| crystal | case | method | remark | energy relative to AcBbA BaAcB stacking [meV per unit cell] | interlayer spacing d (between the facing atomic planes) [Å] |
|---|---|---|---|---|---|
| bilayer of α-In2Se3-type Al2Te3 (fourfold side down) on α-In2Se3-type Al2Te3 (fourfold side up) in AcBbA AcCbA stacking | site order: bottom to top, uppercase = anion | r²SCAN+rVV10 | not checked against measurements | 78.90 | 4.381 |